Calculated properties

ZrTa₂Mo₆ [P3̄1m]; HSE06 hybrid DFT; average DOS within approximately ±0.2 eV of the Fermi level: 0.526 states/eV per atom
HfVPd2Si4 [P4/mmm]; r2SCAN meta-GGA; ρ_calc: 8.053 g/cc; mean NN distance: 2.604 Å; a: 4.161 Å; c-axis lattice parameter: 6.604 Å; average nearest-neighbor distance at the 14-coordinate Hf site: 2.897 Å
CsRb₂ReO₄ [I4̄], +2.4% biaxial strain in the (001) plane, other dimensions held; r2SCAN meta-GGA; calculated lowest direct bandgap: 2.432 eV
Si₄C₃Ge [P4̄3m], at 16 GPa; r2SCAN meta-GGA; calculated band-gap energy: 0.00 eV
NbOClBr₂ [C2], -1.6% uniaxial strain along [100]; r2SCAN+D3(BJ); strain energy Es: 0.482 meV atom⁻¹; applied uniaxial stress (σ > 0 for tension): -0.392 GPa
InAl₇As₅Bi₃ [R3m]; r2SCAN meta-GGA; lowest ω_opt(Γ) (< 0 if imaginary): 23.77 cm^-1
Al₄S₄TeSe [Imm2]; SOGGA; mean electronic dielectric constant ε∞: 5.217; orientationally averaged refractive index in the long-wavelength limit: 2.284
RhPb₂ [I4/mcm], on the lattice of RhSn2; HSE06 hybrid DFT; lowest ω_opt(Γ) (< 0 if imaginary): 85.17 cm^-1
Sc2ZnIn [P4/mmm]; DFT-LDA; lowest ω_opt(Γ) (< 0 if imaginary): 119.4 cm^-1
Pd₄Ag₃ [I4/mmm]; HSE06 hybrid DFT; average DOS within approximately ±0.2 eV of the Fermi level: 0.373 states/eV per atom
CoPSe [Pmn2₁]; MACE-MPA-0 (machine-learned potential); atomic volume: 15.0 Å³/atom
Ga₅As₄Sb [I4̄m2], on the lattice of Al5As4Sb; TASK; calculated band-gap energy: 1.01 eV